Simulation summary

| Formula | Case | Functional | Remark | Result |
|---|---|---|---|---|
| am-InGaZnO4 | O atom (bonded to 2 In, 1 Ga and 1 Zn; 3.65 Å from the defect) at an O vacancy holding one H (charge -1; as H on metal; the missing O was bonded to 1 In and 2 Ga; nearest metals Ga at 1.5 Å, Zn at 1.6 Å, Zn at 2.3 Å, Ga at 2.5 Å and Ga at 3.0 Å) | r²SCAN | such values missed their lab check; a learned potential made the glass; metals trap two of the electrons, and in HSE06 such forms are almost never as stable as charge +1 | ¹⁷O C_Q -1.19 MHz; asymmetry parameter of the nuclear quadrupole interaction 0.51 |
| amorphous In-Ga-Zn oxide (In:Ga:Zn = 2:1:1) | O atom (bonded to 1 In and 2 Ga; 3.25 Å from the defect) at an O vacancy (charge 0; the missing O was bonded to 3 In; nearest metals In at 1.7 Å, In at 1.9 Å, In at 2.3 Å, In at 3.1 Å and Ga at 3.3 Å) | LAK on r2SCAN geometries | such values missed their lab check; a learned potential made the glass | ¹⁷O C_Q 3.85 MHz |
| amorphous In-Ga-Zn oxide (In:Ga:Zn = 4:2:3) | O atom (bonded to 1 In, 1 Ga and 1 Zn; 2.97 Å from the defect) at an O vacancy (charge 0; the missing O was bonded to 1 In and 2 Ga; nearest metals Ga at 1.5 Å, In at 1.7 Å, Ga at 2.9 Å, In at 3.0 Å and Zn at 3.2 Å) | r²SCAN | such values missed their lab check; a learned potential made the glass | ¹⁷O C_Q 4.76 MHz; asymmetry parameter of the nuclear quadrupole interaction 0.47 |
| non-crystalline In–Ga–Zn oxide with [In]:[Ga]:[Zn] = 2:1:2 | O atom (bonded to 3 In and 1 Zn; 2.45 Å from the defect) at an O vacancy (charge 0; the missing O was bonded to 2 In and 2 Zn; nearest metals In at 2.0 Å, In at 2.2 Å, Zn at 2.6 Å, Zn at 3.1 Å and In at 3.7 Å) | r²SCAN | such values missed their lab check; a learned potential made the glass; it may ionize in a larger cell | ¹⁷O C_Q 1.74 MHz; asymmetry parameter of the nuclear quadrupole interaction 0.79 |